Computed values

| Crystal | Symmetry | System | Method | ΔH_f [eV/atom] |
|---|---|---|---|---|
| Be4Pt2Ni3 | I4/mmm | - | r2SCAN | -0.50 |
| Ca3TeO6 (calcium orthotellurate) | Pna2_1 | non-spin-polarized | r²SCAN+rVV10 | -2.64 |
| W3Mg3La4O18 | C2 | - | HSE06 | -2.91 |
| InCuSiS4 | I-4 | - | r²SCAN+rVV10 | -0.70 |
| TiZnNa2S4 | I-4 | - | r2SCAN | -1.31 |
| Pb2CdS3 | P21/m | - | r²SCAN+rVV10 | -0.68 |
| GaRuCoHf | F-43m | - | r2SCAN | -0.54 |
| La16AuIn15O48 | P-1 | - | r²SCANh | -2.75 |
| Zr3Y4O12 | P-1 | - | r2SCAN | -3.84 |
| Mn4Y3CaSrNaK2O16 | P-1 | - | r2SCAN | -2.69 |
| GaSnTaO6 | P42nm | - | HSE06 | -2.22 |
| Al2Tl2Hf8N5 | P-3m1 | - | r2SCAN | -1.21 |
| SnSr3Te4 | R3m | - | r²SCAN+rVV10 | -1.59 |
| RhNaP2O7 | P2_1/c | - | r²SCAN+rVV10 | -2.09 |
| Zn5PbS6 | C2/m | - | r²SCAN+rVV10 | -0.89 |
| AlGaCu2Se4 | I-4 | - | r2SCAN | -0.67 |